| crystal | space group | system | method | remark | result | observed |
|---|---|---|---|---|---|---|
| ordered InAs₀.₂₅P₀.₇₅ | P4̄3m | Se substituting for P, an ordered alloy | HSE06 + a hydrogenic model with r2SCAN's band mass | this method missed its lab check | (+/0) CTL above the VBM 1.15 eV; (+/0) CTL below the CBM 0.00 eV | - |
| ZrO₂ (zirconium dioxide) | P4₂/nmc | Ga substituting for Zr | HSE06 hybrid DFT | the host's gap may be too narrow; not checked against measurements | (+/−) CTL above the VBM 1.49 eV; (+/−) CTL below the CBM 4.25 eV; (−/3−) CTL above the VBM 5.39 eV; (−/3−) CTL below the CBM 0.35 eV | - |
| beta-silicon nitride | - | Ag interstitial, in its lowest form at each charge | HSE06 hybrid DFT | not checked against measurements | (0/−) CTL above the VBM 4.68 eV; pressure coefficient of the (0/-1) transition level relative to the valence band maximum 1 meV/GPa; ∂(E_CBM − ε(0/-1))/∂P 13 meV/GPa | - |
| 4H-SiC | P63mc | Mo on Si's site, on the 2a site with 4 C neighbours at a mean 1.88 Å | HSE06 hybrid DFT | less sure for a partly filled d or f shell; a charge may not be stable; the host's gap may be too narrow | (0/−) CTL above the VBM 3.05 eV; (0/−) CTL below the CBM 0.09 eV | - |
| interstitial vanadium inside the layer in free-standing monolayer 2H-MoTe2 | - | - | rev-vdW-DF2 | such values missed their lab check | (+/0) CTL above the VBM 0.58 eV; (+/0) CTL below the CBM 0.53 eV; vacuum-referenced (+1/0) charge transition level -4.50 eV | - |
| alpha-arsenic tritelluride | - | Ru substituting for As, on the 4i site with 6 Te neighbours at a mean 2.87 Å | DD-RSH-CAM | spin-orbit coupling matters here, and is left out; less sure for a partly filled d or f shell; this method missed its lab check | (0/−) CTL above the VBM 0.23 eV; (0/−) CTL below the CBM 0.37 eV | - |
| Si (silicon) | - | substitutional S dopant, in its lowest form at each charge | HSE06 hybrid DFT | - | (+/0) CTL above the VBM 0.89 eV; pressure coefficient of the (+1/0) transition level relative to the valence band maximum -7 meV/GPa; ∂(E_CBM − ε(+1/0))/∂P -11 meV/GPa | Si (Fd-3m): defect level below the conduction band = 0.61 eV (for S, donor) |
| Zr_Mo–V_S complex in free-standing monolayer 2H-MoS₂ | - | - | dielectric-dependent range-separated hybrid r2SCAN | such values missed their lab check | (+/0) CTL above the VBM 0.22 eV; (+/0) CTL below the CBM 2.53 eV; vacuum-referenced (+1/0) charge transition level -6.44 eV; (0/−) CTL above the VBM 1.20 eV; (0/−) CTL below the CBM 1.55 eV; vacuum-referenced (0/-1) charge transition level -5.46 eV | - |
| anatase titanium dioxide | - | Li substituting for Ti | DD-RSH-CAM | - | (2+/+) CTL above the VBM 1.47 eV; (2+/+) CTL below the CBM 3.19 eV; (+/0) CTL above the VBM 1.92 eV; (+/0) CTL below the CBM 2.74 eV | - |
| alpha-Al2O3 | R-3c | Si on O's site | G0W0@r2SCAN + r2SCAN relaxation energies | the host's gap may be too narrow; not converged with the cell's size; not checked against measurements | (+/0) CTL above the VBM 5.62 eV; (0/−) CTL above the VBM 6.44 eV; (−/2−) CTL above the VBM 7.45 eV | - |
| ferroelectric orthorhombic hafnia | - | As substituting for O, on the 4a site with 3 Hf + 1 O neighbours at a mean 2.21 Å | G0W0@r2SCAN + r2SCAN relaxation energies | a charge may not be stable; the host's gap may be too narrow; not converged with the cell's size; not checked against measurements | (+/0) CTL above the VBM 3.44 eV; (0/−) CTL above the VBM 3.44 eV | - |
| zinc blende Si₀.₅Ge₀.₅ | - | Se substituting for Si, an ordered alloy, in its lowest form at each charge | DD-r2SCAN | not checked against measurements | (+/0) CTL above the VBM 0.69 eV; pressure coefficient of the (+1/0) transition level relative to the valence band maximum -2 meV/GPa; ∂(E_CBM − ε(+1/0))/∂P -15 meV/GPa | - |
| one extra Mo atom in 7% F fluorosilicate glass (SiOF) | - | mean over cells' lowest sites | PBEsol on r2SCAN geometries | not checked against measurements; the glass is a bond-switching model | (3+/2+) CTL above the VBM 0.24 eV; (2+/+) CTL above the VBM 2.12 eV; (+/0) CTL above the VBM 3.07 eV | - |
| quartz (silica) | P3₂21 | Ir substituting for Si, net spin 3 μB at charge 0 and 2 μB at charge -1, in a metastable form at charge -1 | r2SCAN meta-GGA | this method missed its lab check | (0/−) CTL above the VBM 3.70 eV; (0/−) CTL below the CBM 2.91 eV | - |
| InGaZnO₄ (IGZO) | P2/m | O interstitial, with its cations ordered, net spin 1 μB at charge +1 and 0 μB at charge 0 | DD-r2SCAN | - | (+/0) CTL above the VBM 1.28 eV; (+/0) CTL below the CBM 2.80 eV | - |
| MgO (magnesium oxide) | - | oxygen–magnesium divacancy, in its lowest form at each charge | DD-r2SCAN | not checked against measurements | (0/−) CTL above the VBM 4.86 eV; pressure coefficient of the (0/-1) transition level relative to the valence band maximum -4 meV/GPa; ∂(E_CBM − ε(0/-1))/∂P 68 meV/GPa | - |
| AlN (aluminum nitride) | - | vacancy on the Al sublattice next to Ge substituting for Al, in its lowest form at each charge | HSE06 hybrid DFT | not checked against measurements | (0/−) CTL above the VBM 1.99 eV; pressure coefficient of the (0/-1) transition level relative to the valence band maximum 1 meV/GPa; ∂(E_CBM − ε(0/-1))/∂P 43 meV/GPa | - |
| Ge (germanium) | - | substitutional Ag dopant | DD-RSH-CAM | an unsure finite-size correction; spin-orbit coupling matters here, and is left out; less sure for a partly filled d or f shell; a charge may not be stable; this method missed its lab check | (+/0) CTL above the VBM 0.07 eV; (+/0) CTL below the CBM 0.64 eV; (−/2−) CTL above the VBM 0.62 eV; (−/2−) CTL below the CBM 0.09 eV | Ge (Fd-3m): defect level above the valence band = 0.035 eV (for Ag, donor, substitutional, DLTS), defect level above the valence band = 0.035 eV (for Ag, donor, +/0, DLTS), defect level below the conduction band = 0.302 eV (for Ag, acceptor, -/2-, substitutional, DLTS), defect level below the conduction band = 0.28 eV (for Ag, acceptor, second of three levels) |
| extra gallium atom in a borosilicate glass with four B to 15 Si atoms | - | mean over cells' lowest sites | r2SCAN meta-GGA | not checked against measurements; the glass is a bond-switching model | (+/0) CTL above the VBM 4.53 eV | - |
| a-SiO₂ with one OH per six Si and one extra Ru atom | - | mean over cells' lowest sites | r2SCAN meta-GGA | not checked against measurements; the glass is a bond-switching model | (2+/+) CTL above the VBM 1.61 eV; (+/0) CTL above the VBM 3.25 eV; (0/−) CTL above the VBM 4.63 eV | - |
| C-type yttria | - | As substituting for O | G0W0@r2SCAN + r2SCAN relaxation energies | the host's gap may be too narrow; not converged with the cell's size; not checked against measurements | (+/−) CTL above the VBM 3.73 eV | - |
| Sb adatom on a freestanding 1T-phase ZrSe₂ monolayer | - | - | r2SCAN+rVV10 with spin–orbit coupling | depends on the cell's size; such values missed their lab check | (0/−) CTL above the VBM 0.76 eV; (0/−) CTL below the CBM -0.07 eV; vacuum-referenced (0/-1) charge transition level -5.08 eV | - |
| substitutional Mo on the W site with an adjacent H adatom in freestanding single-layer 2H-WS₂ | - | - | HSE06 hybrid DFT | such values missed their lab check | (0/−) CTL above the VBM 2.07 eV; (0/−) CTL below the CBM 0.29 eV; vacuum-referenced (0/-1) charge transition level -4.04 eV | - |
| rhombohedral BTO | R3m | As interstitial | r2SCAN with HSE06 band edges | a lower state may be missing; an unsure finite-size correction; the host's gap is unsure | (5+/3+) CTL above the VBM 1.24 eV; (5+/3+) CTL below the CBM 2.72 eV | - |